According to r2SCAN, a Zn atom (with a share of the trapped electrons; neighbours O at 1.97 and 2.07 Å; H at 1.93 Å; nearest metal In at 2.64 Å; 1.93 Å from the defect) at an O vacancy holding one H (charge -1; as H on metal; the missing O was bonded to 1 Ga and 2 Zn; nearest metals Ga at 1.8 Å, Zn at 2.1 Å, Zn at 2.6 Å, In at 2.9 Å and Ga at 3.1 Å) in amorphous InGaZnO4 with a low mass density of 5.53 g cm⁻³ (remark: not checked against measurements; a learned potential made the glass; the structure isn't a minimum in HSE06; it may ionize in a larger cell; metals trap two of the electrons, and in HSE06 such forms are almost never as stable as charge +1; includes a lasting rearrangement of the glass; without the cell's charged background, about 0.2 eV higher per unit of positive charge; with the core hole its sign may differ) has an initial-state Zn 1s binding energy relative to the average for zinc in the defect-free film of 1.03 eV and a ΔEB(Zn 1s, initial state) with respect to the same site in the defect-free cell of 0.76 eV.